Computed values

With PBEsol+SOC, we obtain for hexagonal BaScGeH [P-6m2, hexagonal] (remark: doubtful: it includes the strain energy of another functional's geometry) an energy of formation of -0.61 eV/atom. With PBEsol, we obtain for AuCu3-type YIn3 [Pm-3m, cubic] (-0.5% biaxial strain parallel to (001)) a density of states within about 0.2 eV of the Fermi level of 0.443 states/eV per atom, a mean Fermi velocity of 7.184 10⁵ m/s, a Drude plasma energy (mean over directions) of 6.466 eV, a Drude plasma energy (in the basal plane) of 6.510 eV, a Drude plasma energy (along c) of 6.376 eV and a resistivity times mean free path, ρλ (mean over directions) of 10.82 10⁻¹⁶ Ω m². Calculations on trigonal RuIr [P-3m1, trigonal] with PBEsol yield a volume of 13.7 Å³/atom. Calculations on tetragonal Ga3AlSb4 [P-4m2, tetragonal] with PET-OMAD-S (machine-learned potential) (remark: without LO-TO splitting) yield a top optical phonon of 326 cm-1. Calculations on CsCl-type MgAg (under 5 GPa) with PBEsol yield an electron-phonon coupling constant λ of 0.196 and an electrons' mean free path at 300 K of 29.78 nm. Experimentally, InP (Fm-3m) has a bulk modulus of 130 GPa (6-coordinate, high-pressure phase). With PBEsol, we obtain for rock-salt indium phosphide [Fm-3m, cubic] a bulk modulus of 85 GPa. With HSE06, we obtain for orthorhombic SiGe [Pmma, orthorhombic] (-1% biaxial strain parallel to (001)) a calculated smallest direct gap of 1.226 eV. Calculations on trigonal BAlN2 [P3m1, trigonal] with PBEsol yield a hole mass (harmonic mean over directions) of 0.834 m_e.